DFT results

r2SCAN+rVV10 predicts that a free-standing (001) film of 6 cation layers cut from tetragonal (P42/nmc) Hf0.5Zr0.5O2 (indexed on a 3.6 × 3.6 × 5.2 Å cell, Hf and Zr in alternate planes, with 2 NH3 taken up on each face per 26 Å² cell) (remark: the same calculation in HSE06 missed its lab check; it may have no barrier to the lower form; sensitive to the arrangement of H; only metastable; the k-mesh can miss a band edge) has an ionisation potential from the bulk valence band maximum averaged over the two faces of 4.68 eV.
r2SCAN+rVV10 predicts that a free-standing (001) film of 8 cation layers cut from polar orthorhombic (Pca21) HfO2 (polar axis c, bare, faces named by its polarization as cut) (remark: not checked against measurements; the film left that phase as it relaxed, and what it became depends on the search; the k-mesh can miss a band edge) has an ionization energy I at the face with positive polarization charge of 7.42 eV, an ionization energy of the negative polar surface of 7.42 eV, an EA (positive polar face) of 3.19 eV, a depth of the conduction band minimum below the vacuum level of the negative polar face of 3.19 eV and a calculated E<sub>g</sub> (counting any surface states) of 4.23 eV.
one-shot HSE06 on r2SCAN+rVV10 orbitals and geometries gives a substrate-free ZrO<sub>2</sub> film 6 cation layers thick, cut parallel to the (101) plane of the tetragonal P42/nmc crystal (indexed on a 3.6 × 3.6 × 5.2 Å cell, bare, doped with 1 Ge for Zr per 45 Å² cell, dopants in the second cation layer) (remark: not checked against measurements; the k-mesh can miss a band edge) an ionization potential (IP) at the face nearest the dopants of 7.67 eV, a VBM depth below the far-side vacuum level of 7.88 eV, a surface electron affinity on the side of the slab closer to the dopants of 2.17 eV, a surface electron affinity on the side of the slab furthest from the dopant atoms of 2.39 eV and a calculated E<sub>g</sub> (counting any surface states) of 5.49 eV.
r2SCAN+rVV10 predicts that a vacuum-separated ZrO<sub>2</sub> (001) slab containing 6 cation layers and constructed from the monoclinic structure (space group P21/c) (exchange of one O for 2 F on both faces, 1 per face per 27 Å² cell) (remark: the same calculation in HSE06 missed its lab check; the k-mesh can miss a band edge) has an ionisation potential from the bulk valence band maximum averaged over the two faces of 7.71 eV.
one-shot HSE06 on r2SCAN+rVV10 orbitals and geometries gives the 10-cation-layer unsupported (001) slab of anatase TiO<sub>2</sub> (space group I41/amd) (uncovered surfaces) (remark: not checked against measurements; the k-mesh can miss a band edge) an ionisation energy I (mean of top and bottom faces) of 7.50 eV.